Simulation summary

Bi2SeS2 in R-3m was studied in r²SCAN+rVV10, where its crystallographic density Dx equals 6.85 g/cm3, its decomposition energy ΔEd (compound minus competing phases) equals 42 meV/atom and its cohesive energy (E_coh) equals 3.18 eV/atom.
Within r²SCAN, CaWN3 in C2/m is found to have an ε∞ (r2SCAN) of 7.76.
Dy2Co2In in Cmmm was studied in r²SCAN (remark: 4f moments left out), where its magnetization M equals 0.00 μ_B/atom.
Within r²SCAN+rVV10, Hg5Br2 in C2/c is found to have a volume of 27.8 Å3/atom.